When LaPdPtZn$_2$ (space group #44) is calculated with r²SCAN, the width of hyperbolic range is 0.00 eV and the mean interband ε2 from 800 to 2500 nm is 50.

We ran r²SCAN on Gd$_3$Mg$_3$TlIn$_2$ (space group #189) and found that its quadrupole coupling size (Mg) is 1.78 MHz, its highest NQR line (Mg) is 0.480 MHz, its field gradient Vzz (Tl) is -7.01 ×10²¹ V/m², its field gradient's asymmetry (Tl) is 0.18, its field gradient Vzz (In) is -8.61 ×10²¹ V/m² and its field gradient's asymmetry (In) is 0.02.

We ran HSE06 on PbIn2PaCl8 (space group P2/m) and found that its computed least direct gap is 3.23 eV.

When TlUTiTe$_5$ (space group #51) is calculated with r²SCAN+rVV10, the states at the Fermi level per eV per atom of its element (Tl 6s) is 0.003, the states at the Fermi level per eV per atom of its element (Tl 6p) is 0.034, the states at the Fermi level per eV per atom of its element (U 6d) is 0.10, the states at the Fermi level per eV per atom of its element (U 5f) is 0.88, the states at the Fermi level per eV per atom of its element (Ti 3d) is 0.32 and the states at the Fermi level per eV per atom of its element (Te 5s) is 0.008.

When Bi2IrBa5 (space group Pnma) is calculated with r²SCAN+rVV10, the mean Bader charge (Ba) is 1.12 e, the mean Bader charge (Ir) is -1.98 e and the mean Bader charge (Bi) is -1.80 e.

When ZrAu (space group P4/mmm) is calculated with r²SCAN, the unscreened plasma energy of free electrons is 6.38 eV, the least unscreened plasma energy over polarisations is 5.96 eV, the lowest plasmon is 12.83 eV, the plasmonic quality −ε1/ε2 at 633 nm is 0.64, the sunlight absorbed by an opaque piece is 35 % and the daylight through a 10 nm film is 41 %.

We ran r²SCAN on Sr$_2$Ga$_7$Sn (space group #115) and found that its electrons per atom (filled shells, Ga 4s) is 1.1, its band centre from the Fermi level (filled shells, Ga 4s) is -6.64 eV, its electrons per atom (filled shells, Ga 4p) is 2.3, its band centre from the Fermi level (filled shells, Ga 4p) is -3.52 eV, its electrons per atom (filled shells, Sn 5s) is 1.3 and its band centre from the Fermi level (filled shells, Sn 5s) is -7.64 eV.

We ran HSE06 on Pd$_3$Te$_2$Se$_2$ (space group #12) and found that its computed band gap with spin-orbit coupling is 0.00 eV.

When CsU2O4F5 (space group Cmcm) is calculated with r²SCAN, the electrons per atom (filled shells, O 2p) is 4.3, the band centre from the valence band top (filled shells, O 2p) is -1.84 eV, the electrons per atom (filled shells, F 2p) is 5.5 and the band centre from the valence band top (filled shells, F 2p) is -2.80 eV.

We ran r²SCAN on Ca$_2$Rh$_4$InGe$_3$ (space group #115) and found that its bulk modulus is 122 GPa.

We ran r²SCAN on Hf$_2$PdZn (space group #123) and found that its permittivity at 633 nm (ε1) is -3.3 and its permittivity at 633 nm (ε2) is 21.

We ran r²SCAN on Li$_5$S$_2$Cl (space group #14) and found that its computed band gap is 4.3 eV.